Calculated properties

formula; space group; functional; ρ [g cm⁻³]; density of states at the Fermi energy [per eV per atom]
Sc2TiIr5B2; P4/mbm, #127; PBEsol; 13.88; 0.24